Calculated properties

According to DFT-PBE, tetragonal TaFeSr2O6 [I4/m, No. 87] has a magnetic moment of 0.00 μB per atom. At the DFT-r2SCAN level, triclinic In3S5 [P-1, No. 2] shows a volume of 22.5 Å³ per atom. At the DFT-PBE level, rhombohedral GaCuF6 [R32, No. 155] shows a magnetic moment of 0.00 μB per atom. At the r²SCAN+rVV10 level, (Se6S2)(SeCl2)2 [P1] shows a magnetic moment of 0.00 μB per atom. At the DFT-PBE level, orthorhombic Os3WTa2Si3 [Ima2, No. 46] shows a formation energy of -0.37 eV per atom. According to DFT-r2SCAN, orthorhombic PtLaGe [Pnma, No. 62] has a volume of 21.8 Å³ per atom. At the DFT-r2SCAN level, triclinic MnLa2LiO6 [P-1, No. 2] shows a formation energy of -2.85 eV per atom. At the r²SCAN+rVV10 level, monoclinic K2CN2 [C2/m, No. 12] shows a calculated band gap of 3.91 eV.